NaHgPS₄(100) in I4̄, 9.5 Å film; PBEsol (remark: doubtful: the cells may differ in a second way, such as a distortion that only some of them made, so their differences needn't come from the stated change); surface energy 0.13 J/m2
Fe₁₂CoNi₃ in Pm3̄m; r2SCAN; energy of mixing from Fe3Co and Fe3Ni in the Fm-3m structure -8.795 meV/atom; Poisson's ratio (Hill average) 0.275; longitudinal speed of sound in a polycrystal 6.359 km/s; transverse speed of sound in a polycrystal 3.541 km/s; elastic Debye temperature 519.4 K
ScPb₂BiO₆(010) in P2₁/c, 8.8 Å film; PBEsol; ionization potential 5.68 eV
WTi2C2Si in P3m1, neutral H interstitial, 48-atom cell; r2SCAN; largest shift of a host atom 0.216 Å
PdPtIn₂ in P4/mmm; HSE06; density of states within about 0.4 eV of the Fermi level 0.291 states/eV per atom; energy of mixing from PdIn and PtIn in the Pm-3m structure -9.528 meV/atom
MnAu₃ in Fmmm, neutral Mn-on-Au antisite (Mn_Au) (site 3 of 3), 32-atom cell; PBEsol; density of states within about 0.4 eV of the Fermi level 0.467 states/eV per atom; spin polarisation near the Fermi level -8.13 %; net spin moment of the cell 3.977 μB; largest spin moment on one atom 4.174 μB
Cu₂HgSnSe₂S₂ in Fmm2; B3PW91 (remark: doubtful: it includes the strain energy of another functional's geometry); energy of mixing from Cu2HgSnSe4 and Cu2HgSnS4 in the I-42m structure 6.389 meV/atom
ScTiIr, (001)-oriented slab, about 8 Å thick (on the ordered crystal's own axes), with Zr for the outermost Sc; PBEsol; density of states within about 0.2 eV of the Fermi level 1.082 states/eV per atom
MgZnTe₂(010) in Pna2₁, 8.9 Å film; HISS; calculated band gap 3.58 eV
Pt₅Al(100) in C2/m, 5.7 Å film; r2SCAN; mean distance to the nearest neighbour 2.623 Å; distance between the film's outermost nuclei 3.516 Å; shortest distance between two atoms 2.610 Å
GaAl₂PSb₂(010) in Cm, 4.2 Å film; HSE06; ionization potential 5.70 eV
Hf₂TiSSe₅ in P3m1, As substitutional on S (As_S), 1 in 4; rVV10; density of states within about 0.4 eV of the Fermi level 0.267 states/eV per atom
ZnTe in P6₄22, Mo substitutional on Zn (Mo_Zn), 1 in 12; PBEsol (remark: doubtful); substitution energy 2.39 eV
Nb3IrPt2 in P4/mmm, (110) surface, 7.9 Å film; r2SCAN; mean distance to the nearest neighbour 2.721 Å; distance between the film's outermost nuclei 6.044 Å; shortest distance between two atoms 2.646 Å
Ge₄SSeTe₂ in R3m; r2SCAN; lattice constant a 4.027 Å; lattice constant c 42.91 Å
Ca₅ZnPb₃ in P6₃/mcm; HSE03; density of states within about 0.4 eV of the Fermi level 0.506 states/eV per atom
CaHfGeO₅ in C2/c, Cl substitutional on O (Cl_O) (site 1 of 3), 1 in 20; r2SCAN; lattice constant a 6.729 Å; lattice constant b 9.225 Å; lattice constant c 7.906 Å; mean distance from the doped site to its 3 nearest neighbours 2.608 Å; change in volume per atom 5.153 %
Cd₂Hg₂SeTe₃ in Amm2; LDA; calculated gap between filled and empty levels 0.035 eV
Zr2IrP in P21/m; PET-OMAD-S (machine-learned potential); volume 17.6 Å³/atom
NaOsOCl4 in C2/m, sheet, 1 layer; optB88-vdW (remark: doubtful); spin polarisation near the Fermi level -11.02 %; largest spin moment on one atom 0.197 μB
MgSn2Sb2 in Cmc21, (110) surface, 9.1 Å film; r²SCAN+SOC; electron affinity 4.04 eV
CdZnSn₂As₄ in I4̄, neutral Sn-on-As antisite (Sn_As), 40-atom cell, from the pure elements; r²SCAN+D3(BJ); formation energy 1.32 eV
In₂AsSb in Pm, P substitutional on Sb (P_Sb) (site 3 of 3), 1 in 6; PBEsol; calculated gap between filled and empty levels 0.000 eV
HfZr₂TiSi₄O₁₆ in P4̄m2; MACE-MPA-0+D3(BJ) (machine-learned potential); volume 10.8 Å³/atom
Ti2WSi2 in P4/mbm, (101) surface, 10.6 Å film; HSE06; work function 3.99 eV
KAuS₃ in C2/c, Cs substitutional on K (Cs_K), 1 in 6; vdW-DF3-opt1 (remark: doubtful: it includes the strain energy of another functional's geometry); substitution energy -0.18 eV
V₅S₈ in C2/m, Zn substitutional on vanadium (Zn_V) (site 1 of 3), 1 in 10; LDA (remark: doubtful: it includes the strain energy of another functional's geometry); substitution energy 1.78 eV
Bi₃GaO₆(001) in P2₁/c, 8.1 Å film; LDA; electron affinity 2.94 eV
Ni₃Au₂In₂ in R3̄m; PBEsol+DMFT; calculated band gap 0.00 eV
RuCo4Si5 in Cmmm; r2SCAN; magnetic moment 0.35 μB/atom
Bi7SbS12 in Pm; HSE06+D3; density 6.536 g/cm³; mean distance to the nearest neighbour 2.610 Å; lattice constant a 11.09 Å; lattice constant b 3.950 Å; lattice constant c 11.42 Å; β of the conventional cell 90.42 °
Mg₂Ti₄CN in P3̄m1; PET-MAD-S 1.6 (machine-learned potential); shear modulus (Hill average) 66.65 GPa; Young's modulus (Hill average) 164.6 GPa; elastic constant C11 218.1 GPa; elastic constant C12 45.46 GPa; elastic constant C13 52.27 GPa; elastic constant C33 196.1 GPa